a-InGaZnO (In:Ga:Zn = 1:1:2), O atom (bonded to 1 In, 1 Ga and 2 Zn; 3.13 Å from the defect) at interstitial H (charge -1; as a hydroxyl; nearest metals Zn at 2.4 Å, Zn at 2.4 Å, Zn at 2.5 Å, Ga at 2.8 Å and In at 3.0 Å)
functional: r2SCAN meta-GGA
remark: such values missed their lab check; a learned potential made the glass; it may ionize in a larger cell; metals trap two of the electrons, and in HSE06 such forms are almost never as stable as charge +1
quadrupole coupling C_Q of ¹⁷O: 3.42 MHz
field-gradient asymmetry η: 0.27

amorphous Ga2O3 (a-Ga2O3), O atom (bonded to 4 Ga; to 3 Ga without the defect; 3.77 Å from the defect) at an O vacancy holding one H (charge -1; as H on metal; the missing O was bonded to 3 Ga; nearest metals Ga at 1.7 Å, Ga at 1.9 Å, Ga at 2.2 Å, Ga at 2.7 Å and Ga at 3.2 Å)
functional: HSE06 on r2SCAN geometries
remark: such values missed their lab check; a learned potential made the glass; metals trap two of the electrons, and in HSE06 such forms are almost never as stable as charge +1
quadrupole coupling C_Q of ¹⁷O: -3.37 MHz

a-In-Zn-O (cation ratio In:Zn = 5:1), O atom (bonded to 4 In; 3.16 Å from the defect) at interstitial H (charge +1; as a hydroxyl; nearest metals In at 2.5 Å, In at 2.6 Å, In at 2.7 Å, In at 2.9 Å and In at 3.0 Å)
functional: r2SCAN meta-GGA
remark: such values missed their lab check; a learned potential made the glass; the sign means little, as η is near 1
quadrupole coupling C_Q of ¹⁷O: -3.39 MHz
field-gradient asymmetry η: 0.94

a-InGaZnO (In:Ga:Zn = 2:1:1), O atom (bonded to 3 In and 1 Ga at 1.94 to 2.33 Å), defect-free, quenched sample 2
functional: HSE06 on r2SCAN geometries
remark: such values missed their lab check; a learned potential made the glass
quadrupole coupling C_Q of ¹⁷O: -1.46 MHz

a-In-Ga-O (cation ratio In:Ga = 1:1), O atom (bonded to 1 In and 2 Ga; 2.25 Å from the defect) at interstitial H (charge -1; as H on metal; nearest metals Ga at 1.7 Å, Ga at 2.2 Å, In at 2.3 Å, In at 2.9 Å and Ga at 3.1 Å)
functional: LAK on r2SCAN geometries
remark: such values missed their lab check; a learned potential made the glass; usually not the lowest form at this charge; includes a lasting rearrangement of the glass
quadrupole coupling C_Q of ¹⁷O: 5.54 MHz

a-InGaZnO4 (low density, 5.24 g/cc), O atom (bonded to 1 In, 1 Ga and 1 Zn; 3.42 Å from the defect) at interstitial H (charge -1; as a hydroxyl; nearest metals Ga at 2.5 Å, Ga at 2.7 Å, In at 2.7 Å, Ga at 3.3 Å and Zn at 3.3 Å)
functional: r2SCAN meta-GGA
remark: such values missed their lab check; a learned potential made the glass; metals trap two of the electrons, and in HSE06 such forms are almost never as stable as charge +1; includes a lasting rearrangement of the glass
quadrupole coupling C_Q of ¹⁷O: 6.87 MHz
field-gradient asymmetry η: 0.57

a-InGaZnO (In:Ga:Zn = 2:2:1), O atom (bonded to 2 In and 1 Zn; 2.53 Å from the defect) at interstitial H (charge -1; as H on metal; nearest metals In at 1.9 Å, In at 2.0 Å, In at 2.2 Å, Zn at 2.9 Å and Ga at 3.2 Å)
functional: r2SCAN meta-GGA
remark: such values missed their lab check; a learned potential made the glass; usually not the lowest form at this charge
quadrupole coupling C_Q of ¹⁷O: 5.27 MHz
field-gradient asymmetry η: 0.59

a-InGaZnO (In:Ga:Zn = 5:1:3), O atom (bonded to 1 In and 3 Zn at 1.84 to 2.21 Å), defect-free, quenched sample 1
functional: r2SCAN meta-GGA
remark: such values missed their lab check; a learned potential made the glass
quadrupole coupling C_Q of ¹⁷O: -2.42 MHz
field-gradient asymmetry η: 0.75

a-In-Zn-O (cation ratio In:Zn = 1:1), O atom (neighbours Zn at 2.05 Å (which has 4 O), In at 2.13 Å (5 O), In at 2.13 Å (5 O), In at 2.14 Å (6 O); 2.67 Å from the defect) at an O vacancy (charge 0; the missing O was bonded to 3 In and 1 Zn; nearest metals Zn at 1.9 Å, In at 2.1 Å, In at 2.2 Å, In at 2.7 Å and Zn at 3.3 Å)
functional: LAK on r2SCAN geometries
remark: such values missed their lab check; a learned potential made the glass; the structure isn't a minimum in HSE06; it may ionize in a larger cell
quadrupole coupling C_Q of ¹⁷O: -3.21 MHz
field-gradient asymmetry η: 0.61

amorphous In2O3 (a-In2O3), O atom (bonded to 3 In; 2.59 Å from the defect) at interstitial H (charge -1; as a hydroxyl; nearest metals In at 2.6 Å, In at 2.7 Å, In at 2.7 Å, In at 2.8 Å and In at 2.9 Å)
functional: LAK on r2SCAN geometries
remark: such values missed their lab check; a learned potential made the glass; it may ionize in a larger cell; metals trap two of the electrons, and in HSE06 such forms are almost never as stable as charge +1
quadrupole coupling C_Q of ¹⁷O: 4.48 MHz

a-InGaZnO (In:Ga:Zn = 1:4:1), O atom (bonded to 2 In and 1 Ga; 3.56 Å from the defect) at an O vacancy (charge +2; the missing O was bonded to 2 In and 1 Ga; nearest metals Ga at 2.2 Å, In at 2.5 Å, In at 2.6 Å, Ga at 3.1 Å and In at 3.4 Å)
functional: HSE06 on r2SCAN geometries
remark: such values missed their lab check; a learned potential made the glass
quadrupole coupling C_Q of ¹⁷O: 5.21 MHz

a-In-Zn-O (cation ratio In:Zn = 1:2), O atom (bonded to 1 In and 2 Zn at 1.97 to 2.05 Å), defect-free, quenched sample 2
functional: LAK on r2SCAN geometries
remark: such values missed their lab check; a learned potential made the glass; the sign means little, as η is near 1
quadrupole coupling C_Q of ¹⁷O: 3.07 MHz

a-InGaZnO (In:Ga:Zn = 4:1:1), O atom (bonded to 3 In; 2.66 Å from the defect) at an O vacancy holding two H (charge 0; as two H on metals; the missing O was bonded to 4 In; nearest metals In at 2.2 Å, In at 2.2 Å, In at 2.2 Å, In at 2.3 Å and In at 3.7 Å)
functional: HSE06 on r2SCAN geometries
remark: such values missed their lab check; a learned potential made the glass; includes a lasting rearrangement of the glass
quadrupole coupling C_Q of ¹⁷O: 4.96 MHz

a-InGaZnO (In:Ga:Zn = 2:1:2), O atom (bonded to 2 In and 1 Zn; 3.80 Å from the defect) at interstitial H (charge -1; as a hydroxyl; nearest metals In at 2.6 Å, Zn at 2.7 Å, In at 2.7 Å, In at 2.7 Å and In at 2.8 Å)
functional: LAK on r2SCAN geometries
remark: such values missed their lab check; a learned potential made the glass; it may ionize in a larger cell; metals trap two of the electrons, and in HSE06 such forms are almost never as stable as charge +1; includes a lasting rearrangement of the glass; the sign means little, as η is near 1
quadrupole coupling C_Q of ¹⁷O: -4.26 MHz

amorphous In-Ga oxide (In:Ga = 1:5), O atom (bonded to 3 Ga; 3.04 Å from the defect) at an O vacancy holding two H (charge +2; as one H on metal and a hydroxyl; the missing O was bonded to 3 Ga; nearest metals Ga at 2.0 Å, Ga at 2.2 Å, Ga at 2.6 Å, Ga at 3.2 Å and Ga at 3.4 Å)
functional: HSE06 on r2SCAN geometries
remark: such values missed their lab check; a learned potential made the glass
quadrupole coupling C_Q of ¹⁷O: 5.50 MHz

a-InGaZnO (In:Ga:Zn = 2:1:3), O atom (bonded to 1 In and 3 Zn; 3.59 Å from the defect) at an O vacancy (charge 0; the missing O was bonded to 2 In, 1 Ga and 1 Zn; nearest metals In at 1.9 Å, In at 2.2 Å, Ga at 2.4 Å, Zn at 3.0 Å and Zn at 3.4 Å)
functional: LAK on r2SCAN geometries
remark: such values missed their lab check; a learned potential made the glass; includes a lasting rearrangement of the glass
quadrupole coupling C_Q of ¹⁷O: -1.76 MHz

amorphous In-Ga-Zn oxide (In:Ga:Zn = 3:1:2), O atom (bonded to 2 In and 1 Zn; 2.80 Å from the defect) at an O vacancy holding two H (charge +2; as one H on metal and a hydroxyl; the missing O was bonded to 2 In and 1 Ga; nearest metals Ga at 1.8 Å, In at 2.2 Å, In at 2.4 Å, Ga at 3.4 Å and Zn at 3.5 Å)
functional: HSE06 on r2SCAN geometries
remark: such values missed their lab check; a learned potential made the glass
quadrupole coupling C_Q of ¹⁷O: 5.43 MHz

a-InGaZnO (In:Ga:Zn = 1:1:4), O atom (bonded to 2 In and 2 Zn; 2.52 Å from the defect) at an O vacancy (charge +2; the missing O was bonded to 2 In, 1 Ga and 1 Zn; nearest metals In at 1.9 Å, Zn at 2.0 Å, Ga at 2.4 Å, In at 2.6 Å and Zn at 3.2 Å)
functional: HSE06 on r2SCAN geometries
remark: such values missed their lab check; a learned potential made the glass
quadrupole coupling C_Q of ¹⁷O: 2.68 MHz

a-InGaZnO (In:Ga:Zn = 4:2:3), O atom (bonded to 3 In at 2.08 to 2.15 Å), defect-free, quenched sample 2
functional: r2SCAN meta-GGA
remark: such values missed their lab check; a learned potential made the glass
quadrupole coupling C_Q of ¹⁷O: 5.34 MHz
field-gradient asymmetry η: 0.23

amorphous In-Ga-Zn oxide (In:Ga:Zn = 1:2:1), O atom (bonded to 1 In, 1 Ga and 1 Zn; to 2 In, 1 Ga and 1 Zn without the defect; 3.02 Å from the defect) at an O vacancy (charge +2; the missing O was bonded to 3 Ga; nearest metals Ga at 2.5 Å, Ga at 2.7 Å, Ga at 3.3 Å, Zn at 3.3 Å and Zn at 3.4 Å)
functional: HSE06 on r2SCAN geometries
remark: such values missed their lab check; a learned potential made the glass; includes a lasting rearrangement of the glass; the sign means little, as η is near 1
quadrupole coupling C_Q of ¹⁷O: 4.24 MHz

a-Ga-Zn-O (cation ratio Ga:Zn = 5:1), O atom (bonded to 2 Ga and 2 Zn at 1.87 to 2.47 Å), defect-free, quenched sample 1
functional: r2SCAN meta-GGA
remark: such values missed their lab check; a learned potential made the glass
quadrupole coupling C_Q of ¹⁷O: -4.60 MHz
field-gradient asymmetry η: 0.86

amorphous In-Ga-Zn oxide (In:Ga:Zn = 1:3:2), O atom (bonded to 2 In and 2 Ga at 1.96 to 2.33 Å), defect-free, quenched sample 1
functional: r2SCAN with semicore states
remark: such values missed their lab check; a learned potential made the glass
quadrupole coupling C_Q of ¹⁷O: 2.59 MHz

amorphous In-Ga-Zn oxide (In:Ga:Zn = 1:3:6), O atom (bonded to 1 Ga and 2 Zn; 3.06 Å from the defect) at an O vacancy holding one H (charge +1; as H on metal; the missing O was bonded to 1 In, 2 Ga and 1 Zn; nearest metals Ga at 1.8 Å, Zn at 1.9 Å, In at 2.6 Å, Ga at 2.9 Å and Ga at 3.3 Å)
functional: HSE06 on r2SCAN geometries
remark: such values missed their lab check; a learned potential made the glass; includes a lasting rearrangement of the glass
quadrupole coupling C_Q of ¹⁷O: 5.24 MHz